crystal & space group & system & method & remark & result \\
\hline
NH2O⁻ attack on a SiH(OH)2-GeH3 cluster representing SiGe with Si–Ge bond rupture in aqueous medium & - & 3 further explicit waters, etchant at 1 mol/L, associative path & PBE0-D3(BJ)/SMD//B3LYP-D4 & this method missed its lab check & ΔG(separated reactants → reactant complex) at 25 °C -30.6 kJ/mol; Gibbs energy of activation Δ‡G for TS1 measured from the isolated reactants (formation of the Si-O bond, 25 °C) 15.3 kJ/mol; ΔG(INT1, adduct) at 25 °C relative to separated reactants -5.7 kJ/mol; Gibbs free energy of TS2 (Si–Ge bond cleavage) relative to the separated reactants at 25 °C -1.7 kJ/mol; second-intermediate free energy referenced to the free reactants (bond broken, entering group bonded to the centre, 25 °C) -39.2 kJ/mol; ΔG‡ for H transfer via TS3 measured from the separated reactants at 25 °C -29.3 kJ/mol \\
(101) surface of α-cristobalite SiO2 with 4.9 Q³ silanols/nm² & - & band of the Si-O stretch of O bonded to Si and Sn (mixed with the Sn-O stretch of O bonded to Si and Sn; one mode per cell) at the reacting site after the step Sn-O-H* + HfCl4 → Sn-O-HfCl3* + HCl (earlier: SnCl4 binds at O-H and loses Cl as HCl, then H2O replaces the grafted group's Cl with OH, releasing HCl (three times)), 1.6 nm² cell & PBEsol & the product may have lower forms & mean bond length ⟨r⟩ of the stretching bonds 1.624 Å \\
zinc-blende ZnS & F-43m & Au_{Zn}, net spin 2 μB at charge +1 and 1 μB at charge 0 & HISS & such values missed their lab check & vertical optical emission energy, conduction band to defect, charge +1 before capture 3.26 eV; vertical optical ionization energy, electron to the conduction band, initial charge state 0 3.85 eV; vertical optical emission energy, defect to valence band, charge 0 before capture 0.08 eV; vertical photoionization energy for hole emission from charge state +1 0.67 eV \\
single Mg adatom at a close-packed step on vicinal Cu(100) & - & - & RPBE & - & step-foot site energy referenced to the terrace -0.398 eV \\
zinc-blende indium(III) phosphide & - & Re_{In}, in its lowest form at each charge & HSE06 & - & isotropic elastic dipole in charge state 0 (positive for lattice expansion) -6.4 eV \\
Ti(0001) (clean surface) & - & ordered monolayer of the thiol C6H6S (R-SH → RS* + ½ H2, R = phenyl), 3.85 molecules per nm², 2 per cell & rev-vdW-DF2 & not checked against measurements; r2SCAN+rVV10's magnetism here may be an artefact; a ring has leant over, and binds through its carbons; a packing with broken molecules is lower, so the layer may not last; without spin, though the layer may be magnetic & SAM formation energy per molecule vs the unfunctionalized surface and gas-phase precursor (negative if exothermic) -4.16 eV; reaction energy per unit area relative to the uncoated surface and gas-phase molecules (negative = favorable) -16.0 eV/nm² \\
amorphous oxide with a metal composition of In:Ga:Zn = 3:1:1 & - & O atom (bonded to 4 In at 2.05 to 2.53 Å), defect-free, quenched sample 7 & HSE06 on r2SCAN geometries & such values missed their lab check; a learned potential made the glass & ¹⁷O C_Q -2.59 MHz \\
α-Al2O3 & R-3c & Mg on Al's site next to Zn on Al's site, charge -1, spin 1/2, about C1 symmetry, nucleus: O with 3 Al at 1.82 to 1.96 Å and 1 Mg at 2.09 Å, 2.73 Å from the atom with the most spin & HSE06 & HSE06, which gave the structure, may spread the hole too far & oxygen-17 hyperfine interaction tensor eigenvalue closest to zero 2.51 MHz; ¹⁷O A-tensor eigenvalue of intermediate magnitude 2.53 MHz; largest-magnitude principal value of the ¹⁷O hyperfine tensor -27.2 MHz; core-polarization contribution to the ¹⁷O isotropic hyperfine coupling constant 8.12 MHz \\
the gas-phase abstraction Co(Me-amd)2 + CH3 → Co(CH3NC(CH3)NCH2)(Me-amd) + CH4 & - & Me-amd: N,N'-dimethylacetamidinate & ωB97M-V//ωB97X-D3(BJ) & this method missed its lab check on activation energies & TS enthalpy relative to isolated reactants (triplet surface, T = 298 K) 62.8 kJ/mol \\
In atom dissolved interstitially in amorphous W50Si20N30 & - & relaxed from the largest voids, mean over sites & RPBE on r2SCAN geometries & the same calculation in r2SCAN missed its lab check; a learned potential made the glass; an estimate, as the glass settled further at some sites; the glass settled further at some sites; other atoms move most in some hops; single hops understate the barrier to diffusion & solution energy at the easiest hop's saddle against bulk In 3.17 eV \\
cubic Al1 Ir1 & Pm-3m & tungsten diffusion via vacancies, on Ir's site, paired with a vacancy of Ir & PBEsol on r2SCAN geometries & the same calculation in r2SCAN missed its lab check; may not be converged with the cell's size; a structure wasn't relaxed in its final electronic state; an upper bound & activation energy of diffusion at a fixed vacancy concentration 5.10 eV \\
reaction Ru(CH2CHCHCH2)(PhEt)* → Ru(cyclo[C(CHCH3)CHCHCHCHCH])(CH2CHCHCH2)* + H* on Ru(0001) precovered with 5.0 O per nm² & - & 1.59 nm² cell, PhEt: ethylbenzene & RPBE//rev-vdW-DF2 & - & TS energy vs. gas-phase reactant 0.95 eV; TS energy shift, covered minus clean surface, gas-referenced 0.80 eV \\
O2_i molecule in a-In-Ga-Zn-O at an In:Ga:Zn atomic ratio of 4:2:3 & - & at a site beside a void where it rests at charge 0 as a triplet O2 molecule, with O bonded to Zn at 2.32 Å, Zn at 2.37 Å, and O bonded to Zn at 2.23 Å, Fermi level at the conduction band minimum, against O2 gas & r²SCAN & a learned potential made the glass; not checked against measurements, and a related check on crystals missed; without dispersion; one site in one model; includes a lasting rearrangement of the glass & formation energy of the defect in the -1 charge state 0.42 eV \\
aqueous cleavage of the Ge-Ge bond of GeH(GeH3)(OH)-GeH3 (a cluster model of germanium) by acid hydrolysis with H3O⁺ & - & 3 further explicit waters, etchant at 1 mol/L, direct path with no adduct & PBE0-D3(BJ)/SMD//B3LYP-D4 & this method missed its lab check; probably too high, as the hydronium must stay beside the bond & ΔG(separated reactants → reactant complex) at 25 °C 14.1 kJ/mol; Gibbs free energy of the TS relative to separated reactants, Ge-O formation with Ge-Ge cleavage and H transfer, at 25 °C 168.3 kJ/mol; product-complex free energy at 25 °C, referenced to the free reactants 29.5 kJ/mol \\
4H-silicon carbide & - & Sc_{Si}–C_{i} center, 4H polytype, charge -2, spin 1/2, on the quasi-cubic site of Si, about Cs symmetry, nucleus: Si with 4 C at 1.86 to 1.89 Å, 4.41 Å from the atom with the most spin, mean of 2 alike & HSE06 & the isotropic part lacks core polarization & isotropic hyperfine constant a(²⁹Si) -12.2 MHz; anisotropic HF interaction constant b for ²⁹Si (defined by A∥ = a + 2b) -1.50 MHz \\
Si dangling bond (backed by two Si and one O) with added SH near the interface of La-doped HfO2/SiO2 on Si(001) & - & 0.4 Å into the Si from interface 4, the lower (001) face of Si against SiO2 & r²SCAN & one site in one model; the site was built around H, so may be tight; a lower structure may be missing; its depth differs with its charge; not checked against measurements & passivation reaction energy (negative if exothermic) exchanging atoms with orthorhombic S8 and H2 molecules (Fermi level at mid-gap of Si) -2.12 eV; passivation reaction energy ΔE_r (products minus reactants, H2S source, 1/2 H2 by-product, E_F at mid-gap of Si) -1.84 eV \\
reactant complex (RC) for HfF4 + (CH3)2NNH2 → Hf(CH3N(CH3)NH)F3 + HF (protolysis, gas phase) & - & singlet & r2SCAN-D4//ωB97X-D3(BJ) & not checked against measurements & ΔH(298 K) relative to separated reactants -112.7 kJ/mol \\
amorphous HfO2/amorphous Al2O3 heterostructure & - & O atom (bonded to 1 H at 1.01 Å, 1 Al at 1.88 Å and 2 Hf at 2.33 to 2.47 Å; bonded to the added H; 1.1 Å into the amorphous HfO2 from the interface) at interstitial H (charge +1; 0.7 Å into the amorphous HfO2 from the interface) in a stack & HSE06 ΔSCF & atoms' shifts narrowly missed their lab check; one small model of the interface; includes a wider rearrangement of the stack & defect-induced shift in the O 1s binding energy of the same atom 1.54 eV \\
CHCHCH* fragmentation step giving C2H2* + CH* on an Rh(100) slab & - & - & harmonic transition-state theory on r2SCAN+rVV10//rev-vdW-DF2 & the same calculation in rev-vdW-DF2 missed its lab check on barriers & log10(k_1/s⁻¹), forward step, T = 200 °C 4.9; log10(k_1/s⁻¹), forward step, T = 300 °C 6.4; log10(k_1/s⁻¹), forward step, T = 400 °C 7.4; common logarithm of the rate constant of the back reaction in s⁻¹ per site, at 300 °C and unit coverages -1.7 \\
amorphous InZnO_x (In/Zn = 1/1) & - & In atom (bonded to 6 O; 2.76 Å from the defect) at interstitial H (charge +1; as a hydroxyl; nearest metals Zn at 2.5 Å, Zn at 2.5 Å, Zn at 2.5 Å, In at 2.7 Å and In at 2.8 Å) & LAK on r2SCAN geometries & such values missed their lab check, which had only other elements; a learned potential made the glass; includes a lasting rearrangement of the glass & ¹¹⁵In NMR quadrupolar coupling parameter C_Q -102 MHz \\
SiO2/Si(110) interface & - & interstitial H (charge +1; 0.1 Å into the amorphous SiO2 from the interface; nearest its centre are H at 0.0 Å, Si at 1.5 Å and O at 2.4 Å) in a stack & PBEsol on HSE06 geometries & atoms' shifts narrowly missed their lab check; one small model of the interface; atoms move off their sites & defect-induced Si 2p core-level binding-energy shift without final-state effects, for an individual atom 2.9 Å from the defect centre 1.23 eV; defect-induced O 1s core-level binding-energy shift without final-state effects, for an individual atom 3.0 Å from the defect centre 0.33 eV; initial-state ΔBE(Si 2p) due to the defect (avg. of 2 atoms, 3.1 Å from defect center) 0.36 eV; defect-induced O 1s core-level binding-energy shift without final-state effects, for an individual atom 3.3 Å from the defect centre 0.92 eV; defect-induced Si 2p core-level binding-energy shift without final-state effects, for an individual atom 3.3 Å from the defect centre 0.29 eV; defect-induced Si 2p core-level binding-energy shift without final-state effects, for an individual atom 3.4 Å from the defect centre 0.34 eV \\
CdF2 (111) & - & reaction Cd* + 2 F* + 2 Si(CH3)3(OCH3)(g) → Cd vacancy + Cd(OCH3)2(g) + 2 SiF(CH3)3(g) at a top Cd atom (originally bonded to 7 F), 1.50 nm² cell & RPBE//r2SCAN+rVV10 & r2SCAN+rVV10 missed its lab check on which materials etch & overall reaction energy per removed atom 2.07 eV \\
a-Zn2SiO4 & - & reaction Si-O + H2 → Si-H + H-O of one molecule with one Si-O bond, at one 1.61 Å bond picked as typical, with the attacked Si bonded to 4 O, and the leaving O to 1 Si and 2 Zn at angles of 118° and 148° to the bond & r2SCAN+rVV10 & a learned potential made the glass; other bonds change too; reducing the cations instead may be far more favourable; the highest of 2 saddles; rough, as the saddle's unstable mode wasn't resolved; the attacked bond doesn't fully break; a higher saddle may lie on the way & zero-point energy correction to the transition-state energy relative to the free gas and the empty glass 0.21 eV \\
aqueous [Mg(C2H3O2)(OH)(H2O)4] & - & octahedral, singlet, ligand bound by 1 carboxyl O; ligand, in any protonation state: acetate & B3LYP-D4/C-PCM with 12 explicit outer waters & - & mean Mg–O_carboxyl distance 2.085 Å; Mg–O(H) bond length (avg.) 2.042 Å; mean bond length ⟨Mg–O_w⟩ 2.123 Å; count of donated hydrogen bonds to outer-sphere water 7; n_HB accepted from outer-shell waters 6 \\
diffusion of the pair of substitutional Ta and a vacancy on Si sites along the (112)[1-10] symmetric tilt grain boundary in C11b MoSi2 & - & - & RPBE & not checked against measurements & ΔE_seg (reference: same defect in bulk MoSi2, negative = segregation favored) -2.55 eV \\
amorphous InGaO_x (In/Ga = 1/2) & - & O atom (bonded to 1 In and 2 Ga at 1.83 to 2.11 Å), defect-free, quenched sample 8 & r²SCAN & such values missed their lab check; a learned potential made the glass & ¹⁷O C_Q 5.05 MHz; EFG asymmetry parameter η 0.35 \\
rutile GeO2 & P42/mnm & Au migration by the interstitial mechanism, path: the lowest for long-range travel along one line, charge +1 & HSE06 & not checked against measurements & lowest principal value of the migration dipole tensor, P_saddle − ⟨P_ground⟩ with the ground state averaged over its orientations (positive when it dilates the lattice) -12.8 eV; middle eigenvalue of ΔP = P_saddle − ⟨P_ground state⟩, with ⟨ ⟩ the average over orientations (positive for lattice expansion) -3.0 eV; largest principal value of the saddle-point elastic dipole tensor relative to the orientationally averaged ground-state dipole tensor (positive for lattice expansion) 1.8 eV \\
the aqueous conversion of [RuO2(C6H6O7)(H2O)] (trigonal bipyramidal, triplet, ligand bound by 1 alcohol O and 1 carboxyl O, protonated at carboxyl O ×2) to [RuO(C6H6O7)(OH)2] (square pyramidal, singlet, ligand bound by 1 alcohol O and 1 carboxyl O, protonated at carboxyl O ×2) & - & balanced by liquid water; ligand, in any protonation state: citrate & ωB97M-V/SMD//B3LYP-D4 with no outer waters & not checked against measurements & standard Gibbs free energy change at 25 °C -18.1 kJ/mol \\
one NO molecule on free-standing graphene with a six-atom hole (one ring) & - & dissociated and chemisorbed & r2SCAN+rVV10 & one such state, which may not be the lowest & vertical distance from the center of mass (COM) to the sheet's midplane 0.00 Å; in-plane distance from the molecule's centre of mass to the defect centre 0.82 Å; Bader charge of the molecule's atoms together -1.99 e; shortest N(molecule)–C(sheet) distance 1.40 Å; shortest O(molecule)–C(sheet) distance 1.43 Å; N-O distance between the molecule's formerly bonded atoms 2.980 Å \\
baddeleyite-type hafnia & - & Ag_{Hf} & DD-RSH-CAM & less sure for a partly filled d or f shell & ε(1+/1−) − E_v 2.04 eV; E_c − ε(1+/1−) 4.81 eV \\
amorphous oxide with a metal composition of In:Ga:Zn = 2:3:1 & - & O atom (bonded to 1 In, 1 Ga and 1 Zn; 3.01 Å from the defect) at an O vacancy (charge 0; the missing O was bonded to 3 In; nearest metals In at 1.4 Å, In at 2.1 Å, In at 2.2 Å, Ga at 3.1 Å and Zn at 3.3 Å) & LAK on r2SCAN geometries & such values missed their lab check; a learned potential made the glass & ¹⁷O C_Q 2.35 MHz \\
H-covered AlN(0001) & - & reaction InCH3(g) + H* → InH(CH3)* (insertion in a surface bond) at a surface Al atom, H on three top atoms in four, 1.00 nm² cell & HSE06-D3(BJ)//r2SCAN+rVV10 & not checked against measurements; a lower path may exist; other bonds change too & barrier for the reverse reaction 1.75 eV \\